Simulation summary

[HSE06 on r²SCAN geometries] underdense amorphous InGaZnO₄ of density 5.24 g/cm³, In atom (with a share of the trapped electrons; neighbours O at 2.12, 2.14, 2.39 and 2.43 Å; nearest metal Ga at 2.64 Å; 1.92 Å from the defect) at an O vacancy (charge 0; the missing O was bonded to 1 In, 1 Ga and 2 Zn; nearest metals Ga at 1.5 Å, In at 1.9 Å, Zn at 2.4 Å, Zn at 2.5 Å and Zn at 3.6 Å) (remark: such values missed their lab check, which had only other elements; a learned potential made the glass): ¹¹⁵In NMR quadrupolar coupling parameter C_Q = -388 MHz, quadrupole asymmetry parameter η = 0.53